According to r²SCAN+rVV10//rev-vdW-DF2, the dissociation of Al(CH3CH(CH2)CH3)I2* into AlI2* and CH3CH(CH2)CH3* on Al-terminated Al3Ti(110) (remark: the same calculation in rev-vdW-DF2 missed its lab check) has a transition-state energy relative to the gas-phase reactant of -1.81 eV.

According to rev-vdW-DF2, the reaction Mo(C6H6)2* → Mo(cyclo[CCHCHCHCHCH])(C6H6)* + H* on Mo(110) precovered with 11.4 H per nm² (slab area 1.75 × 10⁻¹⁴ cm² per cell) (remark: this method missed its lab check on clean surfaces' barriers; the barrier may be too high, as the path starts above the reactants' lowest state; any barrier to entering the layer is left out) has a transition-state energy relative to the gas-phase reactant of -0.92 eV.

According to RPBE//rev-vdW-DF2, the reaction Rh(cod)(Cp)* → Rh(cyclo[CCHCHCHCH])(cod)* + H* on Rh(111) precovered with 1.3 (Cp) per nm² (1.57 nm² cell, cod: 1,5-cyclooctadiene) (remark: any barrier to entering the layer is left out) has a transition-state energy relative to the gas-phase reactant of 1.06 eV.

According to RPBE//rev-vdW-DF2, SiF3N(CH3)2* dissociation into SiF2N(CH3)2* and F* on the Si-terminated C49-TiSi2(021) surface (a < c < b) (remark: DFT didn't follow the whole path) has a transition-state energy relative to the gas-phase reactant of 1.09 eV.

According to r²SCAN+rVV10//rev-vdW-DF2, the reaction MoO2Cl2* → MoOCl2* + O* on Si-terminated tetragonal MoSi2(112) precovered with 16.9 Si per nm² (1.24 nm² cell) (remark: the same calculation in rev-vdW-DF2 missed its lab check on clean surfaces' barriers; the layer has a lower arrangement that the search missed; the saddle has no imaginary mode on a rigid slab; the surface itself rearranges; counts from the reactant's rearranged layer; the top may be too high, as its layer is in a higher form than the reactant's; the saddle is mainly another motion than the bond's breaking; further bonds break past the saddle) has a transition-state energy relative to the gas-phase reactant of -2.65 eV.

At the RPBE//rev-vdW-DF2 level, the reaction SiI3N(CH3)2* → SiI2N(CH3)2* + I* on Si-terminated Mo3Si(110) (remark: DFT didn't follow the whole path; the top lies below the separated reactants or products) shows a transition-state energy relative to the gas-phase reactant of 0.29 eV.

At the RPBE//rev-vdW-DF2 level, the H dissociation step SiH3OC(CH3)(CHC(CH3)(O))(ad) → SiH2OC(CH3)(CHC(CH3)(O))(ad) + H(ad) on the Si-terminated RhSi(011) slab (MnP-type bulk cell with b < a < c) (remark: the saddle is mainly another motion than the bond's breaking) shows a transition-state energy relative to the gas-phase reactant of -0.27 eV.

According to optB88-vdW//rev-vdW-DF2, the reaction Ru(acac)3* → Ru(CH3C(O)CHC(CH2)O)(acac)2* + H* on Ru(0001) precovered with 3.8 NH per nm² (1.59 nm² cell, acac: acetylacetonate) (remark: the same calculation in rev-vdW-DF2 missed its lab check on clean surfaces' barriers; any barrier to entering the layer is left out) has a transition-state energy relative to the gas-phase reactant of -1.99 eV.

At the r²SCAN+rVV10//rev-vdW-DF2 level, the reaction SiH3Cl* → SiH2Cl* + H* on Si-terminated CoSi2(111) precovered with 5.4 SiCl per nm² (slab area 1.12 × 10⁻¹⁴ cm² per cell) (remark: the same calculation in rev-vdW-DF2 missed its lab check on clean surfaces' barriers; any barrier to entering the layer is left out; DFT didn't follow the whole path) shows a transition-state energy relative to the gas-phase reactant of 0.19 eV.

According to r²SCAN+rVV10//rev-vdW-DF2, Al(CH3)3_ad → Al(CH3)2_ad + CH3_ad on CuAl2(001) (θ phase, Al-terminated, 1.6 preadsorbed acac/nm²) (1.83 nm² cell, acac: acetylacetonate) (remark: the same calculation in rev-vdW-DF2 missed its lab check on clean surfaces' barriers) has a transition-state energy relative to the gas-phase reactant of -0.84 eV.

According to rev-vdW-DF2, the reaction AlH3(N(CH3)3)* → AlH3* + N(CH3)3* on Al/Ni-terminated NiAl(110) precovered with 6.4 Cl per nm² (slab area 0.94 × 10⁻¹⁴ cm² per cell) (remark: this method missed its lab check on clean surfaces' barriers; the search may have missed a lower arrangement of the layer; only an estimate, as no saddle converged) has a transition-state energy relative to the gas-phase reactant of -1.15 eV.

At the RPBE//rev-vdW-DF2 level, the reaction C2H6* → 2 CH3* on Al/Ir-terminated IrAl(110) shows a transition-state energy relative to the gas-phase reactant of 3.29 eV.

According to r²SCAN+rVV10//rev-vdW-DF2, the reaction RuO4* → RuO3* + O* on Al-terminated RuAl(100) precovered with 6.5 CH3 per nm² (slab area 1.07 × 10⁻¹⁴ cm² per cell) (remark: the same calculation in rev-vdW-DF2 missed its lab check on clean surfaces' barriers; the barrier may be too high, as the path starts above the reactants' lowest state; the saddle has no imaginary mode on a rigid slab; the layer rearranges into a higher form than its reference, and a lower one may exist) has a transition-state energy relative to the gas-phase reactant of -5.87 eV and a change in transition-state energy from the clean surface, with both energies relative to the gas of 1.65 eV.

At the RPBE//rev-vdW-DF2 level, the reaction SiHF3* → SiF3* + H* on Si-terminated Mo5Si3(110) (remark: the saddle is mainly another motion than the bond's breaking) shows a transition-state energy relative to the gas-phase reactant of 0.40 eV.

At the RPBE//rev-vdW-DF2 level, the reaction Ni(acac)2* → Ni(CH3C(O)CHC(CH2)O)(acac)* + H* on Ni/Si-terminated NiSi(111) precovered with 2.6 Si per nm² (1.54 nm² cell, acac: acetylacetonate) shows a transition-state energy relative to the gas-phase reactant of 1.99 eV.

According to r²SCAN+rVV10//rev-vdW-DF2, HCHO* → HCO* + H* on Ir(111) at a MeCp precoverage of 1.9 nm⁻² (slab area 1.61 × 10⁻¹⁴ cm² per cell) (remark: the same calculation in rev-vdW-DF2 missed its lab check on clean surfaces' barriers; any barrier to entering the layer is left out; the saddle is mainly another motion than the bond's breaking) has a transition-state energy relative to the gas-phase reactant of -1.09 eV.